Crystal	Space group	System	Functional	Remark	Result
ZrMnCu₄	F4̄3m	-	r2SCAN	-	v_t (polycrystal) 2.872 km/s; θ_D from the mean sound velocity 397.7 K
Rh₂CoNi₅Ag₄	P1	-	HSE06	-	total magnetic moment per atom 0.65 μB per atom
Sc6CN2	C2/m	-	LDA	-	density of states within about 0.2 eV of the Fermi energy 0.686 states/eV per atom
In₄PAsSb₂	P3m1	Se_As defect, site fraction 1/4	r2SCAN	-	substitution energy E_sub -0.03 eV
RbGeF₂Cl (010)	P2₁/m	film 18.0 angstroms in thickness	SG4	-	electron affinity (EA) 2.20 eV
HfZr₂Cu (110)	P4/mmm	film 6.7 angstroms in thickness	r2SCAN	-	E_surf 1.79 J m⁻²
CsLaCdTe₃	Cmcm	neutral Vac_La defect, 36-atom supercell, referenced to the pure elements	HSE06	doubtful: it includes the strain energy of another functional's geometry	formation enthalpy 7.19 eV
Pd₂TeSeO₆	Cm	-	optB88-vdW	-	enthalpy of formation -0.82 eV per atom
Fe₅Si	P3̄m1	-	MACE-MPA-0 (machine-learned potential)	-	enthalpy of formation -0.18 eV per atom
Sc₄FeRh₃	I4/mmm	-	HSE06	doubtful: it includes the strain energy of another functional's geometry	enthalpy of formation -0.86 eV per atom
Ti2Pd2Sn	R-3m	(10-11) surface, 3.7 Å film	r²SCAN+SOC	-	work function Φ 3.80 eV
inverse spinel NiFe2O4	Imma	Cr substituting for Ni, 1 in 4	r2SCAN	-	total spin moment m_s of the cell 48 μ_B; highest spin moment of any atom 4.005 μ_B